Calculated properties

## ordered CoZnSn₀.₅Ge₀.₅ (space group Cm), 2/2 SL
DFT-r2SCAN results
mean Sn–neighbor distance (6 nearest neighbors): 2.583 Å
mean Ge–neighbor distance (6 nearest neighbors): 2.524 Å